Hole transport in Sr(OH)Cl·4H$_2$O (space group P$\bar{1}$) was studied in HSE06 + SOC (remark: The holes are so heavy that they may hop rather than move in bands, which the calculation assumes), where its Seebeck coefficient at 900 K (doping 1e+18 per cm³) equals 823 μV/K, its Seebeck coefficient at 900 K (doping 1e+19 per cm³) equals 624 μV/K, its Seebeck coefficient at 900 K (doping 1e+20 per cm³) equals 426 μV/K and its Seebeck coefficient at 900 K (doping 1e+21 per cm³) equals 226 μV/K.

Within r²SCAN+U, Mn$_2$Fe(PO$_4$)$_3$ (space group C2/c) (at 300 K) is found to have a lattice thermal conductivity (a) of 1.8 W/(m K).

Ir-193 Mossbauer data on IrIn$_5$ intermetallic (space group I4/mcm) was studied in r²SCAN, where its quadrupole splitting (Ir) equals -0.27 mm/s, its field gradient Vzz (Ir) equals -1.77 ×10²¹ V/m² and its field gradient's asymmetry (Ir) equals 0.00.

Hole transport in BaCa$_2$S$_3$ (barium calcium sulfide) (space group P$\bar{3}$m1) was studied in HSE06 + SOC, where its highest power factor over relaxation time (300 K) equals 8.6 ×10¹⁰ W/(m K² s), its highest power factor over relaxation time (600 K) equals 26 ×10¹⁰ W/(m K² s) and its highest power factor over relaxation time (900 K) equals 44 ×10¹⁰ W/(m K² s).

Within r²SCAN + SOC, NbNiTe$_5$ (niobium nickel telluride) (space group Cmcm) (remark: The undoped crystal's own electrons and holes change the coefficient by 10 μV/K or more up to 10²¹ per cm³ at 300 K, up to 10²¹ at 600 K and up to 10²¹ at 900 K, and the second set's often at heavier doping and lower temperature too. Those values, of which some even have their sign reversed, hang on the overlap, and on giving electrons and holes the same relaxation time. r2SCAN can close a real gap. HSE06 gives these bands no gap) is found to have a undoped Seebeck coefficient (c, 300 K) of -11 μV/K, a undoped Seebeck coefficient (c, 600 K) of -21 μV/K and a undoped Seebeck coefficient (c, 900 K) of -35 μV/K.

Hole transport in In$_4$Sb$_2$S$_9$ (space group P$\bar{3}$c1) was studied in r²SCAN + SOC (remark: The undoped crystal's own electrons and holes change the coefficient by 10 μV/K or more up to 10¹⁸ per cm³ at 900 K, and the second set's often at heavier doping and lower temperature too. Those values hang on the gap, and on giving electrons and holes the same relaxation time. r2SCAN usually makes a gap too narrow. HSE06 gives these bands a gap of 1.43 eV), where its Seebeck coefficient at 600 K (doping 1e+18 per cm³) equals 707 μV/K, its Seebeck coefficient at 600 K (doping 1e+19 per cm³) equals 509 μV/K, its Seebeck coefficient at 600 K (doping 1e+20 per cm³) equals 310 μV/K and its Seebeck coefficient at 600 K (doping 1e+21 per cm³) equals 103 μV/K.

BaPt(PO$_4$)$_2$ (space group C2/m) was studied in r²SCAN, where its rms displacement at 298 K (Ba, a) equals 0.111 Å, its rms displacement at 298 K (Ba, b) equals 0.117 Å, its rms displacement at 298 K (Ba, c) equals 0.082 Å, its rms displacement at 298 K (Pt, a) equals 0.062 Å, its rms displacement at 298 K (Pt, b) equals 0.055 Å and its rms displacement at 298 K (Pt, c) equals 0.067 Å.

LiMgHgF6 (space group C2/c) was studied in r²SCAN shifted to the HSE06 gap, where its refractive index at 589 nm equals 0.80.

Within r²SCAN, NbV$_5$Mo$_2$ intermetallic (space group I4/mmm) is found to have a bulk over shear modulus of 3.12.

Within r²SCAN+rVV10, CdZnTe2 (space group P-4m2) is found to have a mean linear thermal expansion (100 K) of 4.3 ppm/K, a mean linear thermal expansion (200 K) of 6.5 ppm/K, a mean linear thermal expansion (300 K) of 7.1 ppm/K, a mean linear thermal expansion (400 K) of 7.2 ppm/K, a mean linear thermal expansion (500 K) of 7.3 ppm/K and a mean linear thermal expansion (700 K) of 7.4 ppm/K.

Hf2TiIrAu2Al3 (space group Amm2) was studied in r²SCAN, where its field gradient Vzz (Ir) equals -14.1 ×10²¹ V/m², its field gradient's asymmetry (Ir) equals 0.21, its quadrupole coupling size (Ir) equals 278 MHz and its highest NQR line (Ir) equals 140 MHz.

Within r²SCAN + SOC, CrMnFeGa intermetallic (space group I$\bar{4}$m2) is found to have an orbital moments (spins along a, Ga) of -0.002 μB.

Within r²SCAN + SOC, Nb2Co2In (space group Cmmm) is found to have an orbital moments (spins along a, Nb) of 0.008 μB.

Ni$_8$Rh$_2$Zn intermetallic (space group C2/m) was studied in r²SCAN + SOC, where its orbital moments (spins along [0.19 0 1], Rh) equals 0.055 μB and its orbital moments (spins along [1 0 −0.39], Rh) equals 0.058 μB.

Within DD-RSH-CAM, a S antisite on the Sb site (S$_\text{Sb}$) in RhSbS$_3$ (space group Pnma) (remark: further charges may be stable) is found to have a transition level above valence band (+1/-1) of 0.09 eV and a transition level below conduction band (+1/-1) of 1.08 eV.

Within r²SCAN, V12PtSn3 (space group Pmmm) is found to have a field gradient Vzz (Pt) of -2.77 ×10²¹ V/m² and a field gradient's asymmetry (Pt) of 0.90.

Within r²SCAN+rVV10, Ba$_7$LaRh$_3$ intermetallic (space group R3m) is found to have a site moments (La) of 0.01 μB and a site moments (Rh) of -0.01 μB.

vacancy-ordered double perovskite cesium hexachlorotechnetate(IV) (space group Fm$\bar{3}$m) was studied in r²SCAN + SOC, where its orbital moments (spins along c, Tc) equals -0.019 μB and its orbital moments (spins along a, Tc) equals -0.019 μB.

La$_2$IrPdP$_2$ (lanthanum iridium palladium phosphide) (space group P$\bar{6}$m2) was studied in r²SCAN, where its field gradient Vzz (Ir) equals 36.2 ×10²¹ V/m² and its field gradient's asymmetry (Ir) equals 0.00.

NbIrZn$_2$ intermetallic (space group Pmmn) was studied in r²SCAN, where its field gradient Vzz (Ir) equals -18.4 ×10²¹ V/m² and its field gradient's asymmetry (Ir) equals 0.33.

tetragonal Ru2Si3 (space group P-4c2) was studied in r²SCAN + SOC (remark: The undoped crystal's own electrons and holes change the coefficient by 10 μV/K or more up to 10¹⁸ per cm³ at 600 K and up to 10¹⁹ at 900 K, and the second set's often at heavier doping and lower temperature too. Those values hang on the gap, and on giving electrons and holes the same relaxation time. HSE06 gives these bands a gap of 0.87 eV), where its undoped Seebeck coefficient (a, 300 K) equals 114 μV/K.

Within r²SCAN, Mg$_3$PdO$_2$(BO$_3$)$_2$ (space group C2/m) is found to have a hole polaron mass of 2.8 m_e.

Within r²SCAN, BaFeN2 (space group Cmce) (remark: The state that began with all its spins parallel has moments of quite other sizes, and lies 163 meV per spin above this order in r2SCAN, which is far more than in the model. So its spins don't follow the model, and none of these values can be relied on) is found to have a Curie Weiss temperature of -222 K.

Within r²SCAN + SOC, FeRu$_2$Ir$_9$ intermetallic (space group P4/mmm) is found to have a magnetic anisotropy constant of 1.71 MJ/m³ and a magnetic anisotropy energy of 1.8 meV per magnetic atom.

Within r²SCAN, YBi$_3$Cr$_4$O$_{12}$ (yttrium bismuth chromium oxide) (space group Pm) is found to have a Neel temperature of 96 K, a mean field temperature of 136 K, a Curie Weiss temperature of -141 K, a magnon bandwidth of 26 meV, a fastest magnon speed of 8.9 km/s and a slowest magnon speed of 7.1 km/s.

Within r²SCAN, the 197Au Mössbauer spectrum of CoAu2InO6 (space group C2/c) is found to have a quadrupole splitting (Au) of 1.08 mm/s, a field gradient Vzz (Au) of 9.53 ×10²¹ V/m² and a field gradient's asymmetry (Au) of 0.65.

F at the O position (F$_\text{O}$) in PdSe$_2$O$_5$ (space group C2/c) (site 8f at 0.13 0.23 0.13) was studied in DD-RSH-CAM, where its transition level below conduction band (0/-1) equals 1.32 eV.

Within r²SCAN+rVV10, La$_3$CoSb (lanthanum cobalt antimonide) (space group Pm$\bar{3}$m) is found to have a field gradient Vzz (La) of 10.1 ×10²¹ V/m², a field gradient's asymmetry (La) of 0.00, a quadrupole coupling size (La) of 50.3 MHz, a highest NQR line (La) of 10.8 MHz, a field gradient Vzz (Co) of 0.00 ×10²¹ V/m² and a field gradient Vzz (Sb) of 0.00 ×10²¹ V/m².

Within r²SCAN+rVV10, cesium hexachloroiridate (space group Fm$\bar{3}$m) is found to have a distance to the next valence band of its spin of 0.11 eV.

Within r²SCAN, NiAu3 (space group I4/mmm) is found to have a field gradient Vzz (Ni) of -3.14 ×10²¹ V/m², a field gradient's asymmetry (Ni) of 0.06, a quadrupole coupling size (Ni) of 12.3 MHz and a highest NQR line (Ni) of 6.16 MHz.

Within r²SCAN, Mg2HgF6 (space group P-31m) is found to have a field gradient Vzz (Hg) of -0.75 ×10²¹ V/m² and a field gradient's asymmetry (Hg) of 0.00.

Ti$_2$RhPtGa$_2$ intermetallic (space group P$\bar{6}$m2) was studied in r²SCAN, where its field gradient Vzz (Pt) equals 26.4 ×10²¹ V/m² and its field gradient's asymmetry (Pt) equals 0.01.